Relaxed structures from a DFT study of interstitial Li at the As core of the 90° Shockley partial in GaAs (F-43m)

They can include metastable forms and reference structures, such as a clean host or a free molecule. Learned potentials proposed many of the starting structures, and made any amorphous part.

The defect in the dipole's cell (As288Ga288Li, charge -3), relaxed in r2SCAN:
577
Lattice="19.6274 -19.6999 0.0151 21.968 19.6999 -0.0305 0 0 16.0337" pbc="T T T"
As 20.43 -16.835 0.012
Ga 22.717 -15.998 0.014
As 22.622 -13.54 0.008
Ga 17.995 -12.724 0.008
As 10.975 -10.263 0.014
As 17.968 -10.261 0.008
Ga 20.288 -9.441 0.006
As 20.323 -6.984 0.008
Ga 15.701 -6.151 0
Ga 22.641 -6.154 0.005
Ga 29.511 -6.181 -0.004
Ga 8.6 -6.119 0.016
As 36.266 -3.796 0.041
As 8.512 -3.661 0.021
As 15.826 -3.693 -0.003
As 22.752 -3.701 0.006
As 29.55 -3.746 0.01
Ga 3.833 -2.869 0.019
Ga 18.186 -2.877 0.004
Ga 25.073 -2.865 0.009
As 18.516 -0.432 0.005
As 25.343 -0.42 0.019
Ga 1.158 0.409 0.03
Ga 20.841 0.41 0.001
As 28.132 2.803 0.022
As 21.138 2.861 0.005
As 14.355 3.005 -0.007
Ga 30.537 3.588 0.033
Ga 23.478 3.689 0.015
Ga 16.638 3.752 0.001
As 23.584 6.15 0.001
As 30.584 6.087 0.014
As 16.711 6.186 -0.003
Ga 32.922 6.942 -0.003
Ga 19.006 6.991 -0.007
Ga 25.918 6.961 0.01
As 19.029 9.437 -0.01
As 25.952 9.426 -0.002
Ga 14.438 10.213 -0.007
Ga 21.329 10.259 -0.008
Ga 28.275 10.256 -0.003
As 14.421 12.643 -0.002
As 21.298 12.709 -0.012
As 28.254 12.721 -0.011
Ga 16.705 13.469 0.001
Ga 23.598 13.536 -0.012
As 23.504 15.988 -0.015
Ga 18.881 16.798 -0.016
As 3.493 -0.417 0.09
Ga 27.702 0.335 0.13
Ga 7.921 0.402 0.062
Ga 35.98 0.405 0.06
Ga 13.874 0.625 0.277
Ga 11.637 0.619 1.312
Ga 12.181 -6.058 1.942
As 12.242 -3.574 1.855
As 31.933 2.745 1.946
As 10.963 2.941 1.9
Ga 8.707 7.038 1.944
As 16.979 -16.825 2.009
Ga 19.28 -15.996 2.018
As 19.171 -13.539 2.014
As 26.05 -13.493 1.989
Ga 14.511 -12.717 2.014
Ga 21.474 -12.718 2.012
As 21.441 -10.263 2.009
As 14.486 -10.244 2.007
As 28.316 -10.23 1.984
Ga 30.624 -9.453 1.993
Ga 9.818 -9.396 2.022
Ga 16.815 -9.425 2.015
Ga 23.742 -9.428 2.008
As 16.846 -6.961 2.021
As 23.772 -6.982 2.006
As 30.619 -7.025 2
As 9.832 -6.902 2.014
Ga 19.182 -6.153 2.015
Ga 26.079 -6.161 1.999
Ga 32.913 -6.226 2.013
As 32.883 -3.796 2.031
As 5.043 -3.671 2.031
As 19.3 -3.696 2.023
As 26.171 -3.723 1.998
Ga 21.639 -2.865 2.015
Ga 35.126 -2.91 2.025
Ga 14.681 -2.816 1.982
Ga 28.455 -2.838 2.006
As 28.997 -0.488 1.984
As 21.906 -0.414 2.03
Ga 32.609 0.294 1.999
Ga 17.485 0.403 2.034
Ga 24.25 0.411 2.022
Ga 39.353 0.423 1.979
As 4.24 2.875 2.006
As 17.71 2.861 2.003
As 24.626 2.86 2.02
Ga 27.017 3.649 2.023
Ga 20.015 3.691 2.008
Ga 34.243 3.658 1.974
Ga 6.492 3.765 1.964
Ga 13.206 3.83 1.969
As 20.128 6.148 1.998
As 27.083 6.127 2.016
As 34.159 6.134 1.985
As 13.268 6.249 1.995
Ga 29.428 6.943 2.007
Ga 15.575 6.992 1.999
Ga 22.439 6.978 2.002
As 15.586 9.425 1.998
As 22.479 9.436 1.997
As 29.462 9.432 2
Ga 17.882 10.234 1.999
Ga 24.793 10.267 1.998
As 17.857 12.673 2.001
As 24.774 12.727 1.995
Ga 20.136 13.523 1.992
Ga 27.089 13.568 1.997
As 20.04 15.973 1.988
Ga 22.316 16.81 1.985
As 22.03 19.27 1.992
Ga 7.358 -2.789 2.068
As 15.196 -0.404 2.061
As 34.968 -0.444 2.067
Ga 4.676 0.428 2.078
As 7.056 -0.333 2.211
As 11.748 -0.361 3.636
Ga 11.193 -2.753 3.915
Ga 9.853 3.818 3.929
As 9.847 6.25 3.941
As 20.439 -16.826 4.03
Ga 22.729 -15.994 4.03
As 15.703 -13.529 4.021
As 22.623 -13.541 4.019
Ga 18.016 -12.713 4.023
Ga 24.913 -12.708 4.01
As 10.989 -10.26 4.02
As 17.982 -10.255 4.017
As 24.876 -10.262 4.009
Ga 13.312 -9.392 4.005
Ga 20.298 -9.438 4.016
Ga 27.172 -9.442 3.996
As 20.332 -6.983 4.014
As 27.178 -7.012 4.005
As 13.326 -6.902 3.985
Ga 22.647 -6.152 4.011
Ga 29.479 -6.229 4.004
Ga 15.682 -6.114 4.025
Ga 8.678 -6.004 4.025
As 29.486 -3.821 3.995
As 36.278 -3.756 4.006
As 22.762 -3.703 4.012
As 15.771 -3.648 4.036
As 8.708 -3.495 4.035
Ga 3.804 -2.875 4.024
Ga 18.152 -2.858 4.025
Ga 25.083 -2.878 4.004
Ga 31.736 -2.942 4.019
As 31.473 -0.533 3.99
As 3.475 -0.419 4.03
As 25.373 -0.437 4.002
As 38.341 -0.416 4.017
Ga 27.764 0.208 3.976
Ga 1.157 0.42 4.02
Ga 14.044 0.396 4.049
Ga 20.813 0.414 4.05
Ga 36.053 0.442 3.998
As 28.215 2.76 4.008
As 14.277 2.872 3.957
As 21.138 2.864 4.012
As 35.486 2.864 3.987
As 7.571 3.007 3.996
Ga 30.716 3.585 3.959
Ga 16.575 3.679 3.999
Ga 23.477 3.695 4.009
Ga 37.79 3.713 3.998
As 16.682 6.133 3.998
As 30.631 6.076 3.995
As 23.59 6.159 4.003
Ga 32.966 6.947 3.991
Ga 12.138 7.041 3.996
Ga 18.984 6.955 4.002
Ga 25.922 6.986 4.001
As 19.02 9.404 3.998
As 12.135 9.468 3.994
As 25.971 9.456 3.998
Ga 14.443 10.235 3.997
Ga 21.317 10.246 3.999
Ga 28.302 10.301 3.994
As 14.429 12.666 3.995
As 21.289 12.7 3.997
As 28.313 12.785 3.994
Ga 16.709 13.501 3.996
Ga 23.587 13.531 3.996
As 23.482 15.984 3.996
Ga 18.902 16.816 3.995
As 18.476 -0.413 4.09
Ga 8.08 0.62 4.298
Li 30.132 1.193 5.124
Ga 10.315 0.61 5.334
As 10.94 2.936 5.908
Ga 19.282 -16.001 6.046
As 19.171 -13.542 6.034
As 26.045 -13.494 6.03
Ga 14.509 -12.721 6.023
Ga 21.474 -12.721 6.029
As 21.438 -10.266 6.023
As 14.485 -10.248 6.009
As 28.317 -10.239 5.999
Ga 9.818 -9.399 6.019
Ga 16.816 -9.434 6.02
Ga 23.738 -9.433 6.013
Ga 30.619 -9.444 6.015
As 16.853 -6.973 6.015
As 23.762 -6.987 6.018
As 30.618 -7.018 6.014
As 9.83 -6.906 6.026
Ga 19.187 -6.16 6.018
Ga 26.067 -6.172 6.012
Ga 32.914 -6.23 6.009
Ga 12.176 -6.06 6.01
As 32.889 -3.8 5.995
As 5.015 -3.698 6.019
As 19.31 -3.705 6.015
As 26.147 -3.737 6.021
As 12.228 -3.572 6.008
Ga 21.648 -2.872 6.016
Ga 28.448 -2.937 6.005
Ga 35.137 -2.924 5.994
Ga 7.317 -2.809 6.019
As 35.02 -0.456 5.952
As 21.956 -0.424 6.02
Ga 32.681 0.238 6.002
Ga 24.284 0.415 6.001
Ga 39.38 0.422 6.049
As 4.229 2.879 6.028
As 17.684 2.857 6.011
As 24.629 2.864 5.999
Ga 13.23 3.728 5.97
Ga 20.003 3.68 6.009
Ga 27.013 3.659 5.972
Ga 34.282 3.653 6.007
Ga 6.493 3.765 6.027
As 20.12 6.14 6.007
As 27.08 6.135 5.99
As 34.155 6.128 6.002
As 13.255 6.178 5.985
Ga 29.425 6.942 5.984
Ga 8.71 7.023 5.964
Ga 15.557 6.968 5.996
Ga 22.433 6.971 6.002
As 15.58 9.407 5.993
As 22.474 9.429 6.002
As 29.462 9.431 5.988
Ga 17.877 10.226 5.997
Ga 24.787 10.257 5.998
As 17.857 12.669 5.99
As 24.762 12.714 5.998
Ga 20.137 13.524 6.002
Ga 27.074 13.549 5.991
As 20.046 15.976 6.002
Ga 22.323 16.817 6.009
As 22.076 19.281 6.029
As 16.98 -16.829 6.052
Ga 14.635 -2.787 6.063
As 28.817 -0.569 6.077
As 6.764 -0.398 6.102
Ga 4.484 0.415 6.074
Ga 17.296 0.413 6.086
As 31.944 2.766 6.052
As 14.907 -0.334 6.206
As 10.207 -0.386 7.638
Ga 10.819 -2.776 7.915
Ga 27.64 0.353 7.946
Ga 9.871 3.785 7.929
Ga 22.716 -15.999 8.048
As 15.678 -13.549 8.038
As 22.621 -13.541 8.036
Ga 17.995 -12.725 8.038
Ga 24.902 -12.673 8.024
As 10.975 -10.265 8.026
As 17.967 -10.263 8.032
As 24.879 -10.232 8.02
Ga 13.31 -9.436 8.017
Ga 20.286 -9.442 8.028
Ga 27.183 -9.421 8.004
As 13.353 -6.957 7.993
As 20.32 -6.986 8.03
As 27.205 -6.982 8.013
Ga 15.701 -6.152 8.023
Ga 22.638 -6.156 8.025
Ga 29.514 -6.192 8.025
Ga 8.6 -6.119 8.031
As 29.56 -3.756 8.018
As 36.272 -3.801 7.982
As 8.511 -3.661 8.037
As 15.826 -3.693 8.018
As 22.747 -3.703 8.032
Ga 3.831 -2.869 8.043
Ga 18.186 -2.878 8.025
Ga 25.067 -2.869 8.021
As 18.517 -0.432 8.023
As 25.305 -0.421 8.036
Ga 20.842 0.41 8.013
Ga 35.996 0.404 7.968
As 28.121 2.811 7.984
As 35.438 2.828 8.041
As 7.631 2.885 8.004
As 21.136 2.861 8.011
As 14.354 3.004 8.007
Ga 30.536 3.599 7.975
Ga 23.475 3.689 7.999
Ga 37.755 3.688 8.037
Ga 16.638 3.751 8.013
As 23.583 6.15 8.005
As 30.58 6.094 7.982
As 9.841 6.22 7.962
As 16.711 6.185 8.004
Ga 32.922 6.939 7.993
Ga 12.138 7.004 7.988
Ga 19.006 6.991 8.01
Ga 25.915 6.965 7.995
As 12.133 9.436 7.994
As 19.029 9.437 8.008
As 25.95 9.429 8
Ga 14.439 10.211 7.994
Ga 21.329 10.259 8.006
Ga 28.275 10.255 7.994
As 14.423 12.64 7.992
As 21.297 12.709 8.008
As 28.254 12.721 7.997
Ga 16.708 13.465 7.991
Ga 23.597 13.537 8.007
As 23.502 15.989 8.012
Ga 18.886 16.796 8.008
As 20.429 -16.835 8.062
Ga 31.873 -3.033 8.066
As 3.491 -0.417 8.127
As 38.29 -0.44 8.054
Ga 1.154 0.409 8.104
Ga 7.921 0.402 8.08
As 32.433 -0.649 8.345
Ga 13.875 0.623 8.293
Ga 11.638 0.617 9.327
As 34.629 -0.647 9.686
As 12.24 -3.575 9.872
As 10.966 2.938 9.915
As 19.151 -13.562 10.043
As 26.049 -13.498 10.01
Ga 14.446 -12.784 10.04
Ga 21.459 -12.727 10.038
As 14.457 -10.292 10.031
As 21.436 -10.27 10.03
As 28.308 -10.242 10.005
Ga 16.789 -9.456 10.038
Ga 30.614 -9.48 10.018
Ga 9.814 -9.401 10.035
Ga 23.741 -9.426 10.028
As 30.607 -7.055 10.025
As 16.833 -6.984 10.042
As 23.777 -6.976 10.026
As 9.83 -6.905 10.03
Ga 32.916 -6.342 10.041
Ga 19.17 -6.166 10.036
Ga 12.178 -6.06 9.961
Ga 26.088 -6.148 10.017
As 5.045 -3.679 10.05
As 19.293 -3.706 10.045
As 26.186 -3.698 10.02
Ga 35.131 -3.041 9.986
Ga 21.631 -2.869 10.037
Ga 28.501 -2.884 10.018
Ga 14.68 -2.816 10
As 28.718 -0.429 9.986
Ga 24.229 0.424 10.039
Ga 31.022 0.384 10.019
As 31.621 2.795 10.014
As 4.248 2.87 10.029
As 17.713 2.864 10.017
As 24.599 2.869 10.014
Ga 34.06 3.557 10.006
Ga 20.021 3.692 10.022
Ga 26.97 3.676 9.991
Ga 6.496 3.761 9.985
Ga 13.209 3.826 9.985
As 20.13 6.149 10.015
As 27.068 6.145 10.003
As 34.071 6.062 9.997
As 13.27 6.244 10.01
Ga 8.705 7.028 9.965
Ga 15.579 6.983 10.008
Ga 22.443 6.975 10.014
Ga 29.413 6.956 9.993
As 15.59 9.413 10
As 22.48 9.434 10.012
As 29.455 9.439 9.998
Ga 17.878 10.243 10.013
Ga 24.796 10.259 10.01
As 17.845 12.686 10.013
As 24.774 12.72 10.012
Ga 20.13 13.522 10.01
Ga 27.09 13.559 10.012
As 20.03 15.964 10.016
Ga 22.304 16.807 10.012
As 21.974 19.256 10.042
As 16.95 -16.892 10.064
Ga 19.248 -16.019 10.066
As 32.906 -3.938 10.055
Ga 7.358 -2.793 10.086
As 15.198 -0.404 10.078
As 21.894 -0.416 10.051
Ga 4.684 0.423 10.105
Ga 17.486 0.406 10.051
As 7.062 -0.337 10.23
Ga 39.243 0.333 10.16
As 11.751 -0.362 11.652
Ga 11.192 -2.753 11.932
Ga 9.858 3.81 11.946
As 20.448 -16.843 12.048
Ga 22.732 -15.996 12.046
As 15.599 -13.671 12.039
As 22.625 -13.541 12.036
Ga 17.936 -12.792 12.04
Ga 24.915 -12.701 12.027
As 10.972 -10.275 12.037
As 17.943 -10.314 12.034
As 24.885 -10.25 12.026
Ga 20.268 -9.469 12.033
Ga 13.294 -9.41 12.023
Ga 27.182 -9.423 12.014
As 20.321 -7.005 12.031
As 27.202 -6.979 12.022
As 13.319 -6.916 12.002
Ga 22.64 -6.158 12.029
Ga 29.509 -6.191 12.024
Ga 15.673 -6.124 12.042
Ga 8.678 -6.009 12.042
As 22.766 -3.702 12.03
As 29.564 -3.744 12.024
As 36.283 -3.742 12.03
Ga 31.863 -2.969 12.026
Ga 3.801 -2.885 12.041
Ga 18.145 -2.861 12.044
Ga 25.091 -2.863 12.028
As 31.998 -0.498 12.02
As 37.936 -0.464 12.045
As 3.473 -0.429 12.046
As 25.36 -0.411 12.027
Ga 34.331 0.319 12.027
Ga 1.15 0.395 12.039
Ga 27.698 0.417 12.029
As 35.182 2.683 12.017
As 14.282 2.872 11.973
As 21.141 2.865 12.03
As 28.085 2.861 12.023
As 7.577 3.001 12.013
Ga 37.643 3.519 12.018
Ga 16.58 3.681 12.016
Ga 23.479 3.7 12.029
Ga 30.466 3.662 12.019
As 16.684 6.135 12.015
As 30.558 6.132 12.015
As 9.848 6.24 11.958
As 23.593 6.161 12.021
Ga 32.912 6.926 12.012
Ga 12.139 7.026 12.013
Ga 18.985 6.96 12.019
Ga 25.928 6.979 12.019
As 12.136 9.448 12.013
As 19.016 9.413 12.016
As 25.972 9.45 12.015
Ga 14.455 10.18 12.014
Ga 21.317 10.244 12.016
Ga 28.303 10.29 12.012
As 14.448 12.594 12.014
As 21.284 12.696 12.015
As 28.314 12.776 12.011
Ga 16.696 13.511 12.015
Ga 23.585 13.521 12.014
As 23.479 15.972 12.014
Ga 18.915 16.881 12.016
As 15.765 -3.655 12.053
As 8.709 -3.501 12.051
As 18.473 -0.414 12.11
Ga 14.047 0.396 12.065
Ga 20.809 0.415 12.074
Ga 8.089 0.615 12.315
Ga 10.32 0.608 13.353
Ga 39.272 0.332 13.914
As 10.944 2.934 13.927
As 16.954 -16.893 14.035
Ga 19.252 -16.022 14.033
As 19.153 -13.562 14.039
As 26.045 -13.498 14.044
Ga 14.445 -12.785 14.034
Ga 21.461 -12.728 14.036
As 14.458 -10.293 14.019
As 21.436 -10.269 14.036
As 28.309 -10.25 14.013
Ga 16.791 -9.463 14.032
Ga 30.608 -9.467 14.026
Ga 9.813 -9.402 14.04
Ga 23.741 -9.425 14.026
As 16.842 -6.994 14.027
As 23.776 -6.973 14.032
As 30.603 -7.044 14.028
As 9.828 -6.908 14.044
Ga 32.913 -6.337 14.014
Ga 19.177 -6.171 14.032
Ga 12.174 -6.061 14.024
Ga 26.086 -6.143 14.028
As 32.902 -3.934 14.001
As 5.018 -3.706 14.034
As 19.305 -3.714 14.029
As 26.186 -3.693 14.035
As 12.226 -3.572 14.024
Ga 21.644 -2.875 14.032
Ga 28.504 -2.883 14.034
Ga 7.319 -2.814 14.034
As 21.954 -0.426 14.042
Ga 24.281 0.422 14.042
Ga 31.014 0.381 14.019
As 31.62 2.793 14.021
As 4.238 2.874 14.038
As 17.687 2.86 14.031
As 24.61 2.871 14.039
Ga 34.06 3.555 14.028
Ga 13.233 3.725 13.988
Ga 20.009 3.682 14.031
Ga 6.498 3.762 14.04
As 20.123 6.142 14.025
As 27.072 6.147 14.034
As 34.07 6.062 14.027
As 13.259 6.173 14.004
Ga 8.707 7.015 13.977
Ga 15.561 6.96 14.021
Ga 22.438 6.969 14.026
Ga 29.416 6.955 14.04
As 15.584 9.397 14.027
As 22.475 9.427 14.021
As 29.455 9.439 14.025
Ga 17.873 10.236 14.018
Ga 24.791 10.248 14.021
As 17.844 12.682 14.017
As 24.764 12.706 14.016
Ga 20.13 13.523 14.019
Ga 27.076 13.541 14.009
As 20.035 15.967 14.013
Ga 22.311 16.813 14.019
As 22.021 19.268 14.018
Ga 35.125 -3.035 14.07
Ga 14.632 -2.786 14.079
As 6.771 -0.403 14.115
As 28.71 -0.428 14.074
Ga 4.494 0.411 14.079
Ga 17.294 0.416 14.104
Ga 26.977 3.678 14.06
As 14.905 -0.333 14.223
As 34.618 -0.642 14.37
As 32.414 -0.648 15.703
As 10.209 -0.387 15.657
Ga 10.819 -2.777 15.932
Ga 9.872 3.785 15.945
As 15.678 -13.548 16.037
Ga 24.903 -12.672 16.034
As 24.88 -10.23 16.033
Ga 13.31 -9.434 16.026
Ga 27.183 -9.419 16.017
As 13.353 -6.956 16.005
As 27.206 -6.979 16.027
Ga 31.863 -3.032 15.99
As 38.278 -0.439 16.005
As 35.438 2.831 15.994
As 7.632 2.885 16.02
Ga 37.752 3.688 15.994
As 9.841 6.22 15.977
Ga 12.138 7.005 16.004
As 12.133 9.436 16.009
